Calculated properties

## K$_{4}$Ti$_{3}$S$_{14}$ [C2/c, No. 15]
r2SCAN meta-GGA results
average electron effective mass: 2.50 m_0

## AgAu$_{2}$SnTe$_{4}$ [I$\bar{4}$2m, No. 121]
r²SCAN+rVV10 results
shear modulus G: 11.7 GPa
modulus of elasticity in tension: 32.6 GPa
Poisson ratio: 0.40
theoretical density: 7.45 g/cm³
K: 54.6 GPa
universal anisotropy index A^U: 1.3

## Ba$_{2}$BiIrO$_{6}$ [P$\bar{1}$, No. 2]
r2SCAN meta-GGA results
stiffness coefficient c$_{44}$: 43.0 GPa
stiffness coefficient c$_{55}$: 44.6 GPa
stiffness coefficient c$_{66}$: 39.2 GPa
stiffness coefficient c$_{14}$: -9.0 GPa
stiffness coefficient c$_{15}$: -5.8 GPa
stiffness coefficient c$_{16}$: -7.8 GPa

## C$_{30}$H$_{24}$CuN$_{6}$O$_{10}$S$_{2}$ [P$\bar{1}$, No. 2]
r²SCAN+rVV10 results
DOS effective mass m$_{d}$* of the conduction band: 15 m_0
N$_{C}$ (300 K): 1.4e+21 cm^-3
spacing of the two lowest conduction bands in the spin channel of the CBM: 0.02 eV
separation between the spin-up and spin-down conduction band minima: 0.00 eV
m$_{h}$: 23 m_0
m*$_{DOS}$,h: 8.4 m_0

## SrPd$_{2}$Sn$_{2}$ [I4/mmm, No. 139]
r2SCAN meta-GGA results
principal component of the electric field gradient at the strontium site: -1.92 ×10²¹ V/m²
asymmetry parameter η of the Sr EFG tensor: 0.00
size of the Sr NMR quadrupolar coupling C$_{Q}$: 14.2 MHz
highest nuclear quadrupole resonance frequency of strontium: 2.37 MHz
principal component of the electric field gradient at the palladium site: 1.84 ×10²¹ V/m²
asymmetry parameter η of the Pd EFG tensor: 0.00

## SrMn$_{5}$P$_{3}$ [Cmcm, No. 63]
r2SCAN meta-GGA results
Sr 4d PDOS at E$_{F}$ (states/eV/Sr atom): 0.29
Mn 3d PDOS at E$_{F}$ (states/eV/Mn atom): 0.46
P 3p PDOS at E$_{F}$ (states/eV/P atom): 0.056

## Ag2MgSnSe4 [I-4]
r²SCAN+rVV10 results
hole eff. mass (ab plane): 1.0 m_0
hole effective mass along c: 0.48 m_0

## Er$_{2}$CdS$_{4}$ [Fd$\bar{3}$m, No. 227]
r2SCAN meta-GGA results
shear modulus G: 25.2 GPa
modulus of elasticity in tension: 67.7 GPa
Poisson ratio: 0.34
theoretical density: 5.51 g/cm³
K: 70.7 GPa
universal anisotropy index A^U: 0.50
lab value: density 5.47 g/cm³ (spinel, X-ray density)

## KNaCmTaO$_{5}$ [P4/nmm, No. 129]
r2SCAN meta-GGA results
average QTAIM atomic volume of K: 20.0 Å^3
average QTAIM atomic volume of Na: 8.1 Å^3
average Bader volume of Cm: 16.9 Å^3
average QTAIM atomic volume of Ta: 10.5 Å^3
average QTAIM atomic volume of O: 15.9 Å^3

## CaSc$_{2}$MgAu$_{4}$ [R$\bar{3}$m, No. 166]
r2SCAN meta-GGA results
average QTAIM atomic volume of Ca: 12.7 Å^3
average QTAIM atomic volume of Sc: 11.4 Å^3
average QTAIM atomic volume of Mg: 5.8 Å^3
average QTAIM atomic volume of Au: 29.4 Å^3

## Ni$_{2}$HfTe$_{3}$ [P2$_{1}$/m, No. 11]
r²SCAN+rVV10 results
⟨q$_{Bader}$⟩(Ni): -0.16 e
⟨q$_{Bader}$⟩(Hf): 1.70 e
⟨q$_{Bader}$⟩(Te): -0.46 e

## Np$_{2}$O$_{5}$Cl$_{4}$ [P$\bar{1}$, No. 2]
r²SCAN+rVV10 results
electron effective mass along c: 29 m_0

## C20H28N2O10 [P-1]
r²SCAN+rVV10 shifted to the HSE06 gap results
n (λ = 589 nm, E at 49° to b): 1.50
RI at 589 nm (vibration direction 25° from a): 1.82
principal index of refraction at λ = 589 nm with vibration direction 22° from c: 1.92

## CdPaI$_{2}$F$_{6}$ [Cmmm, No. 65]
r²SCAN+rVV10 results
principal component of the electric field gradient at the cadmium site: -14.5 ×10²¹ V/m²
asymmetry parameter η of the Cd EFG tensor: 0.23
principal component of the electric field gradient at the iodine site: -63.9 ×10²¹ V/m²
asymmetry parameter η of the I EFG tensor: 0.70
size of the I NMR quadrupolar coupling C$_{Q}$: 1063 MHz
highest nuclear quadrupole resonance frequency of iodine: 295 MHz

## Sr$_{3}$Zn$_{2}$Ga$_{4}$ [C2/m, No. 12]
r2SCAN meta-GGA results
Sr 4d PDOS at E$_{F}$ (states/eV/Sr atom): 0.61
Zn 3d PDOS at E$_{F}$ (states/eV/Zn atom): 0.014
Ga 4s PDOS at E$_{F}$ (states/eV/Ga atom): 0.020
Ga 4p PDOS at E$_{F}$ (states/eV/Ga atom): 0.72

## CaGa$_{2}$Ge$_{2}$ [P$\bar{3}$m1, No. 164]
r2SCAN meta-GGA results
average interband ε₂ between 800 and 2500 nm: 4.8